crystal  symmetry  case  observed  functional  remark  result
In6TeSe3S2  -  sheet  -  LDA  doubtful  ionization energy 6.31 eV
ordered Mg0.4Hg0.2Zn0.4Te (11-20) surface  No. 160  9.1 Å thick layer  -  PBE  -  ionization energy 5.42 eV
ordered In0.5Ga0.5AlO3  No. 8  neutral H at an interstitial site (H_i), 30-atom simulation cell, with respect to the elemental phases  -  PBE  -  formation energy 1.42 eV
Th2S3-type Ti2O3 (100) surface  -  7.9 Å thick layer  Ti2O3 (R-3c): work function = 3.9 eV (single crystal, (10-12) face, UHV cleaved)  PBE  -  work function 4.41 eV
Ti2ZrCN2  P3m1  (11-20) surface, 6.2 Å film  -  PBEsol  -  work function 3.38 eV
LiAg  -  slab cut parallel to the (110) plane, ~11 Å thick  -  PBEsol  -  work function 3.52 eV
Co  Fm-3m  (111) surface, 10.0 Å film  -  WC  -  magnetic moment 1.66 μB per atom
BiSbSe2Te  -  Cl atom occupying a Se lattice site (Cl_Se) (next to 1 Bi and 2 Sb) in a sheet, substituted fraction x = 1/8  -  RPBE+D3  doubtful  net spin moment of the cell 0.388 μB; largest spin moment on one atom 0.021 μB